With mBEEF, we obtain for the (001) surface of Pt3Sn4 in C2/m (5.4 Å film) (remark: doubtful: it includes the strain energy of another functional's geometry) a specific surface energy of 0.73 J/m2. With LAK, we obtain for Cu2SiSeTe2 (110) in Cmc2_1 (12.1 Å thick film) (remark: doubtful: it includes the strain energy of another functional's geometry) a specific surface energy of 0.33 J/m2. Calculations on Y3PS2 (11-20) in P-3m1 (5.8 Å thick film) with r2SCAN yield a specific surface energy of 1.32 J/m2. With HSE06, we obtain for FeCo4Ge (110) in C2/m (12.6 Å thick film) (remark: doubtful: it includes the strain energy of another functional's geometry) a specific surface energy of 1.67 J/m2. With r²SCAN+D3(BJ)-ATM+SOC, we obtain for MgGaAs (001) in C2 (15.0 Å thick film) (remark: doubtful: it includes the strain energy of another functional's geometry) a specific surface energy of 0.47 J/m2. Calculations on Mg2PdAl (0001) in P6_3/mmc (12.9 Å thick film) with rev-vdW-DF2 (remark: doubtful: it includes the strain energy of another functional's geometry) yield a specific surface energy of 0.92 J/m2. With HSE06, we obtain for BaTiH4 (11-20) in R-3m (6.9 Å thick film) (remark: doubtful: it includes the strain energy of another functional's geometry) a specific surface energy of -0.23 J/m2. Calculations on YAu2In (11-20) in P6_3/mmc (9.4 Å thick film) with PBEsol yield a specific surface energy of 1.16 J/m2. With PBEsol, we obtain for ScHfIrCu (110) in F-43m (9.1 Å thick film) a specific surface energy of 1.63 J/m2. Calculations on Zr2ZnAl (100) in I4/mmm (10.7 Å thick film) with LDA (remark: doubtful: it includes the strain energy of another functional's geometry) yield a specific surface energy of 1.99 J/m2. Calculations on TaNb11 (001) in Immm (9.8 Å thick film) with HSE06 (remark: doubtful: it includes the strain energy of another functional's geometry) yield a specific surface energy of 2.38 J/m2. With HSE12s, we obtain for the (101) surface of Mg2Sc2Ir4B in I4/mmm (9.4 Å film) (remark: doubtful: it includes the strain energy of another functional's geometry) a specific surface energy of 1.74 J/m2. Calculations on corundum-type In2S3 (10-10) (7.6 Å thick film) with sX-LDA (remark: doubtful: it includes the strain energy of another functional's geometry) yield a specific surface energy of 0.43 J/m2. With r2SCAN, we obtain for W6Mo (100) in I4/mmm (4.7 Å thick film) (remark: doubtful: the cells may differ in a second way, such as a distortion that only some of them made, so their differences needn't come from the stated change) a specific surface energy of 4.28 J/m2. Calculations on RbScHgBr6 (11-20) in P312 (7.1 Å thick film) with PET-OMAD-S (machine-learned potential) yield a specific surface energy of 0.07 J/m2. Calculations on TaIrRh (10-10) in P6_3/mmc (15.2 Å thick film) with PET-OMAD-S (machine-learned potential) yield a specific surface energy of 2.65 J/m2. With r2SCAN, we obtain for Y4AlCl5 (010) in C2/m (5.6 Å thick film) a specific surface energy of 0.72 J/m2. With r2SCAN, we obtain for TiPd4Ni3Ge4 (001) in P-42m (6.4 Å thick film) a specific surface energy of 0.87 J/m2. With N12, we obtain for Mn3Ga2Al2 (100) in C2/m (12.1 Å thick film) (remark: doubtful: it includes the strain energy of another functional's geometry) a specific surface energy of 1.96 J/m2. Calculations on the (010) surface of CaZr5N6 in C2/m (4.9 Å film) with r²SCAN+SOC (remark: doubtful: it includes the strain energy of another functional's geometry) yield a specific surface energy of 3.41 J/m2. Calculations on Rh2Pd (100) in I4/mmm (8.1 Å thick film) with BLYP (remark: doubtful: it includes the strain energy of another functional's geometry) yield a specific surface energy of 1.39 J/m2. Calculations on D019 Ti3Sn (0001) (4.7 Å thick film) with PBEsol yield a specific surface energy of 1.70 J/m2. Calculations on SrZn2F6 (010) in C2/m (8.0 Å thick film) with PET-MAD-S 1.6 (machine-learned potential) yield a specific surface energy of 0.50 J/m2. Calculations on BaRh4Sn6 (001) in I-42m (9.6 Å thick film) with vdW-DF3-opt2 (remark: doubtful: it includes the strain energy of another functional's geometry) yield a specific surface energy of 1.07 J/m2. Calculations on NbGa (001) in I4_1/amd (19.7 Å thick film) with PET-OMat-S (machine-learned potential) yield a specific surface energy of 1.95 J/m2. Calculations on Sr4RhAg2 (110) in C2/m (8.8 Å thick film) with SOGGA (remark: doubtful: it includes the strain energy of another functional's geometry) yield a specific surface energy of 0.64 J/m2. Calculations on the (010) surface of HgZn3SSe3 in Cm (10.0 Å film) with Stillinger-Weber (force field) yield a specific surface energy of 0.86 J/m2. With MEAM (force field), we obtain for CoV (110) in Pm-3m (12.1 Å thick film) a specific surface energy of 2.33 J/m2. Calculations on TiPdNiAu (100) in I-4m2 (7.7 Å thick film) with PBEsol yield a specific surface energy of 2.22 J/m2. With PBEsol, we obtain for the (110) surface of AuCu8 in I4/mmm (10.9 Å film) a specific surface energy of 1.91 J/m2. Calculations on CoIn2 (101) in I4/mcm (8.4 Å thick film) with HSE06 (remark: doubtful: it includes the strain energy of another functional's geometry) yield a specific surface energy of 0.93 J/m2. Calculations on the (010) surface of Cs2TiF4Cl2 in C2/m (10.3 Å film) with PBEsol yield a specific surface energy of 0.12 J/m2.